Computed values

TiN (100), bare, reaction Mo(cht)(CO)3 → Mo(cht)(CO)2* + CO* (and then CO leaves to the gas; Mo(cht)(CO)3 = tricarbonyl(cycloheptatriene)molybdenum) at a full inhibitor layer of pyridine (bound by pyridine → C5H4N* + ½ H2; 4.5 per nm²), less one molecule per cell,, 1.78 nm² supercell, gas pressure 10 Pa; transition-state theory on optB88-vdW//r2SCAN+rVV10 (remark: not checked against measurements; a spectator ligand has slipped on or left its metal; an unconfirmed saddle; its electronic state is in doubt; with estimated vibrations); Arrhenius activation energy of the reaction from the adsorbed state at 250 °C 1.75 eV; lg(k/s⁻¹) for the reaction starting from the adsorbed state, 250 °C -6.0
aminated (001) surface of monoclinic HfO₂ with bridging NH₂ and OH densities of 3.8 and 3.8 nm⁻², respectively, reaction MoO2Cl2 → MoO2Cl(H)* + Cl* (addition of the surface's O-H to its oxo ligand, with what it took from the surface in brackets, in which further bonds part too), 1.06 nm² supercell, gas pressure 10 Pa; transition-state theory on r2SCAN+rVV10 (remark: this method missed its lab check on sticking probabilities; a lower path may exist; other bonds change too; the product can fall back, so it assumes a further step that takes 1 s; the saddle may be that of another motion; the slab has a lower form; with estimated vibrations); log10 of the net turnover frequency in s⁻¹ at 150 °C, neglecting competing reactions -1.9; log10 of the net turnover frequency in s⁻¹ at 250 °C, neglecting competing reactions -1.3; log10 of the net turnover frequency in s⁻¹ at 350 °C, neglecting competing reactions -1.2; log10 of the net turnover frequency in s⁻¹ at 450 °C, neglecting competing reactions -2.2
a-SiO₂ (4.1 OH/nm²), HfCl4 adsorbed on a full inhibitor layer of phenol (bound by phenol + OH* → C6H5O* + H2O; 4.1 per nm²), slab cell with a surface area of 1.45 nm²; transition-state theory on ωB97M-V//r2SCAN+rVV10 (remark: not checked against measurements; one patch of a glass that a learned potential made; the slab has a lower form; with estimated vibrations); Arrhenius parameter E_a of molecular desorption at 250 °C 0.53 eV; log10 of the rate coefficient for molecular desorption in s⁻¹ at 150 °C 10.2; log10 of the rate coefficient for molecular desorption in s⁻¹ at 250 °C 11.4; log10 of the rate coefficient for molecular desorption in s⁻¹ at 350 °C 12.2